| Crystal | Symmetry | Method | Optical dielectric constant (real part, 633 nm) | ε″(633 nm) |
|---|---|---|---|---|
| Ca₂Pt₄CuP₃ | P-4m2 | r2SCAN | 1.0 | 14 |